Simulation summary

Q: What does r2SCAN+rVV10 give for C substituting for S in 1T-TiS₂ (substitution level 1/18)?
A: The unit-cell edge length a is 3.398 angstrom, the unit cell dimension c is 5.628 angstrom, the average distance from the dopant site to its 3 nearest neighbors is 1.969 angstrom and the change in average atomic volume is -2.658 %.

Q: What does PET-OMat-S (machine-learned potential) give for monoclinic KAuS₃ (space group C2/c, no. 15)?
A: The cell volume per atom is 29.1 Å³/atom.